Calculated properties

## CdSb2S3Br2 (space group P21/m)
HSE06 results
calculated lowest direct bandgap: 1.92 eV

## Au2 Bi1 Ca2 Pb1 (space group P3m1, no. 156)
r²SCAN results
net spin moment: 0.00 μB/atom

## As2 La1 Ru2 (space group I4/mmm, no. 139)
r²SCAN results
V/N: 19.1 A^3/atom

## Sc3Hf3OsSb2 (space group P-62m)
r2SCAN, from the Fermi surface results
average unscreened plasma frequency: 2.46 eV

## Al1 Sr1 Zn4 (space group Cmmm, no. 65), wavelength: 532, thickness: 10
PBEsol results
smallest eigenvalue of the plasma frequency tensor: 5.45 eV
reflectance R at λ = 532 nm: 71 %
plasmonic quality factor −ε_1/ε_2 at 532 nm: 0.71
CIELAB lightness: 87
CIELAB a*: -2
CIELAB b*: -1

## Ba1 Nb2 O5 (space group I4_1/amd, no. 141), wavelength: 633, thickness: 10
PBEsol results
polarised reflectance contrast ΔR at 633 nm: 29 points
volume-normalized absorption cross-section of a small spherical particle in water, averaged over λ = 400–700 nm: 16.1 μm² per μm³
volume-normalized absorption cross-section of a small spherical particle in water, averaged over λ = 700–1350 nm: 27.8 μm² per μm³
mean interband contribution to Im ε between 800 and 2500 nm: 4.1

## beta-cadmium indium selenide (space group I-4, no. 82)
r2SCAN+rVV10 results
electron effective mass m*: 0.15 m0
experiment: CdIn2Se4 (α, P-42m): electron mass = 0.15 m_e (300 K, thermoelectric power)

## Ba2 Ga1 Ir1 (space group Amm2, no. 38)
PBE results
net spin moment: 0.00 μB/atom